Calculations on a brookite (TiO2)_16 cell with 1 O missing and 1 Sr occupying Ti positions (most stable configuration found, fully relaxed cell, P1 symmetry) with r2SCAN+rVV10 (remark: not checked against measurements; the brookite cell is partly reconstructed; the brookite cell's phonons weren't tested) yield a shortest crystallographic axis length of 5.142 Å, a second-longest lattice constant of 5.448 Å, a length of the longest cell axis of 9.294 Å, a V/f.u. of 32.54 Å³ and a largest atomic shift from an ideal position of 1.09 Å. With r2SCAN+rVV10, we obtain for α-PbO2-type TiO2 with 1 Zr for Ti in 16 formula units (stress-free, space group C2) (remark: not checked against measurements; the α-PbO2-type cell's phonons weren't tested) a shortest crystallographic axis length of 4.567 Å, a second-longest lattice constant of 4.904 Å, a length of the longest cell axis of 5.509 Å, a V/f.u. of 30.85 Å³ and a largest atomic shift from an ideal position of 0.18 Å. Calculations on a brookite (TiO2)_8 cell with 1 O missing and 2 Al occupying Ti positions (one SQS supercell relaxed to zero stress, P1 symmetry) with r2SCAN+rVV10 (remark: not checked against measurements; the brookite cell's phonons weren't tested) yield a shortest crystallographic axis length of 5.096 Å, a second-longest lattice constant of 5.410 Å, a length of the longest cell axis of 9.106 Å, a V/f.u. of 31.37 Å³ and a largest atomic shift from an ideal position of 0.35 Å. Calculations on defective TiO2 (structure type α-PbO2) with 1 O missing and 1 Ti substituted by Sr in 8 f.u. (most stable configuration found, fully relaxed cell, P1 symmetry) with r2SCAN+rVV10 (remark: not checked against measurements; the α-PbO2-type cell is probably only metastable; the α-PbO2-type cell is partly reconstructed; the α-PbO2-type cell's phonons weren't tested) yield a shortest crystallographic axis length of 4.587 Å, a second-longest lattice constant of 5.014 Å, a length of the longest cell axis of 5.478 Å, a V/f.u. of 31.49 Å³ and a largest atomic shift from an ideal position of 0.68 Å. Calculations on TiO2 in the α-PbO2 structure with 1 Ti replaced by Hf in a cell of 16 formula units (C2 space group, no applied stress) with r2SCAN+rVV10 (remark: not checked against measurements; the α-PbO2-type cell's phonons weren't tested) yield a shortest crystallographic axis length of 4.561 Å, a second-longest lattice constant of 4.904 Å, a length of the longest cell axis of 5.512 Å, a V/f.u. of 30.82 Å³ and a largest atomic shift from an ideal position of 0.15 Å. With r2SCAN+rVV10, we obtain for an anatase TiO2 supercell of 8 formula units with 1 Ti replaced by Bi and 1 H added interstitially (most stable configuration found, fully relaxed cell, P1 symmetry) (remark: not checked against measurements) a shortest crystallographic axis length of 3.757 Å, a second-longest lattice constant of 3.758 Å, a length of the longest cell axis of 10.346 Å, a V/f.u. of 36.51 Å³ and a largest atomic shift from an ideal position of 0.89 Å. Calculations on TiO2 in the α-PbO2 structure with 1 O replaced by S in a cell of 8 formula units (P1 space group, no applied stress) with r2SCAN+rVV10 (remark: not checked against measurements; functionals give different forms of the α-PbO2-type cell; the α-PbO2-type cell's phonons weren't tested) yield a shortest crystallographic axis length of 4.680 Å, a second-longest lattice constant of 4.920 Å, a length of the longest cell axis of 5.605 Å, a V/f.u. of 32.17 Å³ and a largest atomic shift from an ideal position of 0.35 Å. Calculations on Y-doped, O-deficient anatase TiO2 (4 Y_Ti + 2 V_O in 8 f.u.) (lowest-energy configuration in the search, zero-stress geometry, symmetry C2/c) with r2SCAN+rVV10 (remark: not checked against measurements; the anatase cell is probably only metastable; the anatase cell is partly reconstructed) yield a shortest crystallographic axis length of 3.663 Å, a second-longest lattice constant of 3.988 Å, a length of the longest cell axis of 10.921 Å, a V/f.u. of 39.79 Å³ and a largest atomic shift from an ideal position of 1.63 Å.